Q: What does LDA give for ordered ZnSe0.5Te0.5 (space group P3m1, trigonal)?
A: The Hill-averaged shear modulus G_H is 27.10 GPa, the Young's modulus E in the Hill approximation is 71.04 GPa, the second-order elastic constant C11 is 100.7 GPa, the second-order elastic constant C12 is 46.84 GPa and the second-order elastic constant C13 is 36.51 GPa.